First-principles data

formula & system & method & remark & result \\
\hline
bare Mo(110) versus AlN(0001), with NH2 on three in four of the top Al atoms and NH3 on the rest & initial uptake of MoCl5 after the inhibitor butanal (100 Pa; a full layer wherever it stays), precursor at 10 Pa & transition-state theory on optB88-vdW//r2SCAN+rVV10 (no better than guessing on published processes) & r2SCAN+rVV10 missed its lab check on sticking probabilities; first steps on ideal surfaces, not a film's selectivity; the limits are for a further step that takes 1 s or no time; this approach missed its lab check on selectivity; uptake on AlN is rough; uptake on Mo(110) is rough & lower bound on the orders of magnitude by which uptake is faster on Mo(110) than on AlN at 250 °C -0.1; lower bound on the orders of magnitude by which uptake is faster on Mo(110) than on AlN at 400 °C -3.0; lower bound on the orders of magnitude by which uptake is faster on Mo(110) than on AlN at 550 °C -4.9; maximum log10 ratio of uptake rates, Mo(110) over AlN, at 250 °C (upper bound) 2.9; maximum log10 ratio of uptake rates, Mo(110) over AlN, at 400 °C (upper bound) 1.4; maximum log10 ratio of uptake rates, Mo(110) over AlN, at 550 °C (upper bound) 1.2 \\
CHCHC* → CCHC* + H* on Ru(0001) & - & optB88-vdW//rev-vdW-DF2 & the same calculation in rev-vdW-DF2 missed its lab check & forward activation barrier from the adsorbed reactant 0.73 eV \\
Si dangling bond with two N and one O back bonds near the Si(001)/Si4O5N2 interface & 1.9 Å into the amorphous Si4O5N2 from interface 1, total charge 0, reaction: Si-H + H′2 → Si-H′ + HH′ & r²SCAN & one path at one site in one model; not checked against measurements & reactant-state energy measured from the neutral passivated site and a gas-phase H2 molecule at infinite separation -0.03 eV; saddle-point energy measured from the neutral passivated site and a gas-phase H2 molecule at infinite separation 2.71 eV; energy of the final state with respect to the neutral passivated site alone and a free H2 molecule -0.03 eV \\
substitutional N on the S site of freestanding single-layer Janus MoSSe (2H phase) & - & HSE & not checked against measurements & neutral formation energy from N2 gas and α-S 2.33 eV \\